| Compound | Symmetry | Case | Theory | Electronic DOS in a window of about ±0.2 eV centered on the Fermi energy [states/eV per atom] |
|---|---|---|---|---|
| tetragonal Pt4Sn intermetallic | I4/m, no. 87 | (110) surface, 8.9 Å film | r2SCAN+SOC | 0.726 |